First-principles data

## ordered Ru2ZnSn0.5Ge0.5 (space group P4/mmm), neutral antisite Ge on the Zn sublattice (8-fold site), 32-atom cell
r2SCAN meta-GGA results
D(E) averaged from about 0.4 eV below to about 0.4 eV above EF: 0.794 states/eV per atom

## BaAuGa (space group P2_13), neutral Ga-site vacancy, 24-atom cell
DFT (PBEsol) results
mean outward displacement of first-shell atoms from the defect site: -0.719 angstrom
maximum host-atom displacement: 0.721 angstrom

## MnRuNiAl (space group F-43m)
HSE06 hybrid DFT results
magnetic moment per atom: 1.1 Bohr magnetons per atom

## RuCo2Cu (space group I-4m2), (100) facet, 7.0 Å film
r2SCAN meta-GGA results
surface energy: 2.3 J/m^2

## Au2Ag (space group I4_1/amd), neutral Ag-site vacancy, 24-atom cell
r2SCAN+SOC results
D(E) averaged from about 0.4 eV below to about 0.4 eV above EF: 0.305 states/eV per atom

## Sc4FeZn3 (space group P4/mmm), (110) facet, 4.5 Å film
DFT (PBEsol) results
E_vac − EF: 3.4 eV

## CsNiI3 (space group P6_3/mmc), (10-10) facet, 20.5 Å film
r2SCAN+rVV10 results
remark: not the ground state
electron affinity (EA): 3.7 eV

## TaPt2 (space group Pnma), (001) facet, 12.8 Å film
DFT (PBEsol) results
surface energy: 2.4 J/m^2

## L12 ScGa3 (space group Pm-3m), Sn-for-Ga substitution, 1 in 24
DFT-LDA results
remark: doubtful: it includes the strain energy of another functional's geometry
ΔE_sub: 0.7 eV

## Al6N2P3As (space group Cm)
DFT (PBEsol) results
calculated largest energy gap near the Fermi level: 0.549 eV
calculated energy gap between occupied and unoccupied states: 0.549 eV

## Rb5KAsBi (space group P3m1)
HSE06 hybrid DFT results
ΔH_mix relative to K6AsBi (P-6m2) and Rb6AsBi (P-6m2): 6.549 meV atom⁻¹

## Sr5N2S2 (space group C2/m), (010) facet, 9.7 Å film
HSE06 hybrid DFT results
mean nearest-neighbour distance: 2.607 angstrom
slab thickness between the outermost nuclei: 7.455 angstrom
minimum nearest-neighbour distance: 2.462 angstrom